Computed values

HfIrGa5 in P4/mmm, Ge substituting for Ga (12-fold site), 10% Ge by SCAN+rVV10 → density of states within about 0.4 eV of the Fermi level 0.349 states/eV per atom
ZnCu$_{6}$O$_{8}$ in I4/mmm, Se incorporated on the O sublattice, 1 in 16 by HSE06 → density of states within about 0.4 eV of the Fermi level 0.308 states/eV per atom
AlIn$_{2}$ in C2/c by r2SCAN (remark: doubtful) → density of states within about 0.4 eV of the Fermi level 0.395 states/eV per atom
Ti4WCo3 in P4/mmm, Zr substituting for Ti (next to 4 Co, 6 Ti and 4 W), 1 in 16 by BEEF-vdW → density of states within about 0.4 eV of the Fermi level 1.064 states/eV per atom
VMo$_{3}$S$_{5}$Se$_{3}$ in P3m1 by HSE06+D3(BJ) → density of states within about 0.4 eV of the Fermi level 0.044 states/eV per atom, spin polarisation near the Fermi level 10.36 %, largest spin moment on one atom 1.126 μB
TlSc$_{3}$B in Pm-3m, neutral vacant Sc site, 35-atom cell by HSE06 → density of states within about 0.4 eV of the Fermi level 0.619 states/eV per atom
CuAu$_{5}$ in P-62m, neutral interstitial O, 36-atom cell by r²SCAN+rVV10 (remark: doubtful) → density of states within about 0.4 eV of the Fermi level 0.321 states/eV per atom
CoLa$_{2}$Si in R3m by r2SCAN → density of states within about 0.4 eV of the Fermi level 1.060 states/eV per atom